Calculated properties

| compound | space group | functional | result |
|---|---|---|---|
| tetragonal Ti₄SiBi₂ | I4/mcm | DFT-r2SCAN | EFG V_zz (Bi) -11.6 ×10²¹ V/m²; EFG asymmetry (Bi) 0.11; size of the Bi NMR quadrupolar coupling C_Q 119 MHz; highest Bi NQR frequency 19.8 MHz |
| tetragonal LaFeP₂ | P4/nmm | DFT-r2SCAN | average partial charge on lanthanum by Bader partitioning 1.55 e; average partial charge on iron by Bader partitioning 0.43 e; average partial charge on phosphorus by Bader partitioning -0.99 e |
| monoclinic Eu₂InNbO₆ | P2₁/c | DFT-r2SCAN | shortest Nb–O distance 2.01 Å; shortest In–O distance 2.16 Å; shortest Eu–O distance 2.45 Å |
| CsCuCdF6 | Imma | DFT-r2SCAN | electron occupation of the 2p subshell per fluorine atom 5.7; occupied F 2p band center relative to the valence band maximum -2.28 eV |
| orthorhombic KAgSiAs₂ | Cmme | r2SCAN+rVV10 | EFG V_zz (Si) 0.30 ×10²¹ V/m²; EFG asymmetry (Si) 0.36; EFG V_zz (As) -11.5 ×10²¹ V/m²; EFG asymmetry (As) 0.51; size of the As NMR quadrupolar coupling C_Q 86.4 MHz; highest As NQR frequency 45.1 MHz |
| cubic Pr₆Mg₂₃C | Fm-3m | DFT-r2SCAN | reflectance at a wavelength of 450 nm 71 %; reflectance at a wavelength of 550 nm 62 %; reflectance at a wavelength of 633 nm 65 %; reflectance at a wavelength of 650 nm 64 % |
| RbCuMnCl5 | C2/c | r2SCAN+U+rVV10 | E_form -1.42 eV atom⁻¹ |
| trigonal Zr₁₀Ge₆C | P-31m | DFT-r2SCAN | Zr 4d partial density of states at the Fermi level per eV per Zr atom 0.61; Ge 4s partial density of states at the Fermi level per eV per Ge atom 0.003; Ge 4p partial density of states at the Fermi level per eV per Ge atom 0.079; C 2p partial density of states at the Fermi level per eV per C atom 0.062 |